* an isolated pair of neutral B and Co atoms, lowest electronic state found, the interaction energy over the bare nuclei's repulsion: scalar-relativistic r²SCAN (remark: not checked against measurements) screening function (0.35 Å apart) 0.139, screening function (0.4 Å apart) 0.113, screening function (0.45 Å apart) 0.0928, screening function (0.5 Å apart) 0.0757
* isolated Ti⁰–Pt⁰ atom pair, lowest electronic state found, interaction energy divided by the bare nuclear Coulomb repulsion: scalar-relativistic r²SCAN (remark: not checked against measurements) screening function (0.3 Å apart) 0.117, screening function (0.35 Å apart) 0.0911, screening function (0.4 Å apart) 0.0713, screening function (0.45 Å apart) 0.0563, screening function (0.5 Å apart) 0.0451, screening function (0.6 Å apart) 0.0300
* isolated Cr⁰–Nb⁰ atom pair, lowest electronic state found, interaction energy divided by the bare nuclear Coulomb repulsion: scalar-relativistic r²SCAN (remark: not checked against measurements) screening function (0.6 Å apart) 0.0390, screening function (0.7 Å apart) 0.0260, screening function (0.8 Å apart) 0.0166, screening function (0.9 Å apart) 0.0106, screening function (1 Å apart) 0.00676, screening function (1.1 Å apart) 0.00427
* an isolated pair of neutral Ne and Xe atoms, lowest electronic state found, the interaction energy over the bare nuclei's repulsion: scalar-relativistic r²SCAN (remark: this method missed its lab check on noble gases' repulsion below 80 eV) screening function (1.1 Å apart) 0.00884, screening function (1.2 Å apart) 0.00652, screening function (1.3 Å apart) 0.00496, screening function (1.4 Å apart) 0.00386, screening function (1.5 Å apart) 0.00304, screening function (1.6 Å apart) 0.00241
* an isolated pair of neutral Te and Hg atoms, lowest electronic state found, the interaction energy over the bare nuclei's repulsion: scalar-relativistic r²SCAN (remark: not checked against measurements) screening function (0.9 Å apart) 0.00837, screening function (1 Å apart) 0.00591, screening function (1.1 Å apart) 0.00415, screening function (1.2 Å apart) 0.00290, screening function (1.3 Å apart) 0.00202, screening function (1.4 Å apart) 0.00141
* isolated He⁰–Na⁰ atom pair, lowest electronic state found, interaction energy divided by the bare nuclear Coulomb repulsion: scalar-relativistic r²SCAN (remark: not checked against measurements) screening function (1.2 Å apart) 0.0166, screening function (1.3 Å apart) 0.0119, screening function (1.4 Å apart) 0.00857, screening function (1.5 Å apart) 0.00629, screening function (1.6 Å apart) 0.00474, screening function (1.8 Å apart) 0.00294
* isolated O⁰–Pb⁰ atom pair, lowest electronic state found, interaction energy divided by the bare nuclear Coulomb repulsion: scalar-relativistic r²SCAN (remark: not checked against measurements; lacks spin-orbit coupling, which matters here) screening function (0.9 Å apart) 0.0120, screening function (1 Å apart) 0.00836, screening function (1.1 Å apart) 0.00564, screening function (1.2 Å apart) 0.00353, screening function (1.3 Å apart) 0.00198, screening function (1.4 Å apart) 0.000885
* isolated Sr⁰–Au⁰ atom pair, lowest electronic state found, interaction energy divided by the bare nuclear Coulomb repulsion: scalar-relativistic r²SCAN (remark: not checked against measurements) screening function (0.35 Å apart) 0.0824, screening function (0.4 Å apart) 0.0649, screening function (0.45 Å apart) 0.0513, screening function (0.5 Å apart) 0.0405, screening function (0.6 Å apart) 0.0262, screening function (0.7 Å apart) 0.0178